Calculated properties

optB88-vdW//rev-vdW-DF2 run on RuO(hfac) adsorbed on Ru(0001), hfac: hexafluoroacetylacetonate (remark: the same calculation in rev-vdW-DF2 missed its lab check) finished: reaction energy of formation from solid ruthenium and the gases H₂O, CH₄, HF and H₂ = 8.34 eV
optB88-vdW//rev-vdW-DF2 run on MoF on Mo(321) with 5.4 preadsorbed F atoms per nm², cell cross-section 1.11 nm^2 (remark: the same calculation in rev-vdW-DF2 missed its lab check on clean surfaces; the layer rearranges into a higher form than its reference, and a lower one may exist) finished: formation energy with Mo(s), HF(g) and H₂(g) as reference states = -0.62 eV, change in adsorption energy relative to the clean surface (positive = weaker binding) = 0.67 eV
DD-PBE0 run on interstitial chlorine in amorphous InGaZnO₄ quenched at 270 K/ps, where the charge -1 state is a chloride ion with Cl bound to one Zn at 2.36 Å and one In at 2.70 Å, Fermi energy at the conduction band edge, relative to half a Cl₂ molecule (remark: a learned potential made the glass; not checked against measurements; one site in one model; includes a lasting rearrangement of the glass) finished: formation energy in charge state -1 = -1.22 eV